At the r2SCAN level, Ta$_{4}$W$_{3}$ (space group Cm, #8) shows a unscreened plasma energy of free electrons of 6.22 eV, a least unscreened plasma energy over polarisations of 5.25 eV, a lowest plasmon of 23.73 eV, a sunlight absorbed by an opaque piece of 36 %, a daylight through a 10 nm film of 22 % and a width of hyperbolic range of 0.00 eV.
According to r2SCAN, spinel CuRh2S4 (space group Fd-3m) has a unscreened plasma energy of free electrons of 1.88 eV, a sunlight absorbed by an opaque piece of 60 %, a daylight through a 10 nm film of 30 % and a mean interband ε2 from 800 to 2500 nm of 8.0.
At the r2SCAN level, La2Rh5InSi2 (space group P4/mbm) shows a unscreened plasma energy of free electrons of 3.55 eV, a least unscreened plasma energy over polarisations of 2.15 eV, a lowest plasmon of 12.58 eV, a sunlight absorbed by an opaque piece of 48 %, a daylight through a 10 nm film of 29 % and a width of hyperbolic range of 0.00 eV.
According to r2SCAN, Ba2IrAuZn6 (space group Fm-3m) has a unscreened plasma energy of free electrons of 2.28 eV, a lowest plasmon of 10.70 eV, a sunlight absorbed by an opaque piece of 58 %, a daylight through a 10 nm film of 28 % and a mean interband ε2 from 800 to 2500 nm of 10.
According to r2SCAN, MgFe$_{2}$ (space group P6$_{3}$/mmc, #194) has a unscreened plasma energy of free electrons of 4.83 eV, a least unscreened plasma energy over polarisations of 4.76 eV, a lowest plasmon of 12.81 eV, a plasmonic quality −ε1/ε2 at 633 nm of 0.31, a sunlight absorbed by an opaque piece of 35 % and a daylight through a 10 nm film of 28 %.
At the r2SCAN level, ErNi2Al3 (space group P6/mmm) shows a unscreened plasma energy of free electrons of 4.13 eV, a least unscreened plasma energy over polarisations of 3.69 eV, a lowest plasmon of 15.82 eV, a plasmonic quality −ε1/ε2 at 633 nm of 0.03, a sunlight absorbed by an opaque piece of 39 % and a daylight through a 10 nm film of 31 %.
At the r2SCAN level, Ca$_{2}$ZnGa$_{3}$ (space group Fmmm, #69) shows a unscreened plasma energy of free electrons of 4.35 eV, a least unscreened plasma energy over polarisations of 3.56 eV, a lowest plasmon of 13.05 eV, a sunlight absorbed by an opaque piece of 37 %, a daylight through a 10 nm film of 22 % and a width of hyperbolic range of 0.34 eV.
According to r2SCAN, CaNi$_{2}$Al (space group P6$_{3}$/mmc, #194) has a unscreened plasma energy of free electrons of 5.55 eV, a least unscreened plasma energy over polarisations of 3.25 eV, a lowest plasmon of 6.31 eV, a plasmonic quality −ε1/ε2 at 633 nm of 0.32, a sunlight absorbed by an opaque piece of 39 % and a daylight through a 10 nm film of 36 %.